{"compound": "vanadium (V)", "space_group": "Fddd, orthorhombic", "method": "r2SCAN meta-GGA", "density of states at the Fermi level [per eV per atom]": 1.21}
{"compound": "V3Mo4", "space_group": "R-3", "method": "r2SCAN meta-GGA", "density of states at the Fermi level [per eV per atom]": 0.56}
{"compound": "Y3Cu3Ga8", "space_group": "C2/m", "method": "r2SCAN meta-GGA", "density of states at the Fermi level [per eV per atom]": 0.35}
{"compound": "AlPt₁₂Sc₃", "space_group": "P4/mmm, tetragonal", "method": "r2SCAN meta-GGA", "density of states at the Fermi level [per eV per atom]": 0.67}
{"compound": "Sn₃Gd", "space_group": "Pm3̄m, cubic", "method": "r2SCAN meta-GGA", "density of states at the Fermi level [per eV per atom]": 0.58}
{"compound": "In₃Pd₂Sc₃", "space_group": "P6̄2m, hexagonal", "method": "r2SCAN meta-GGA", "density of states at the Fermi level [per eV per atom]": 0.56}
{"compound": "Mg3Zr3N", "space_group": "Fd-3m", "method": "r2SCAN meta-GGA", "density of states at the Fermi level [per eV per atom]": 0.68}
{"compound": "Rh₁₂Zr₃Sc", "space_group": "P4/mmm, tetragonal", "method": "r2SCAN meta-GGA", "density of states at the Fermi level [per eV per atom]": 0.87}
{"compound": "IrCr₈", "space_group": "I4/mmm, tetragonal", "method": "r2SCAN meta-GGA", "density of states at the Fermi level [per eV per atom]": 0.81}
{"compound": "Al₂Ag₅", "space_group": "Immm, orthorhombic", "method": "r2SCAN meta-GGA", "density of states at the Fermi level [per eV per atom]": 0.28}
{"compound": "Ga₂Cr₃V₃", "space_group": "R32, rhombohedral", "method": "r2SCAN meta-GGA", "density of states at the Fermi level [per eV per atom]": 0.45}
{"compound": "MnPb₂NaBr₈", "space_group": "P2/m, monoclinic", "method": "r2SCAN+U+rVV10", "density of states at the Fermi level [per eV per atom]": 0.30}
{"compound": "GaPt₂La₂", "space_group": "Cmmm, orthorhombic", "method": "r2SCAN meta-GGA", "density of states at the Fermi level [per eV per atom]": 0.62}
{"compound": "MoSi", "space_group": "Pnma, orthorhombic", "method": "r2SCAN meta-GGA", "density of states at the Fermi level [per eV per atom]": 0.11}
{"compound": "YCa₄Se₅", "space_group": "I4/mmm, tetragonal", "method": "r2SCAN+rVV10", "density of states at the Fermi level [per eV per atom]": 0.16}
{"compound": "LaNiPtSn2", "space_group": "P4/nmm", "method": "r2SCAN meta-GGA", "density of states at the Fermi level [per eV per atom]": 0.58}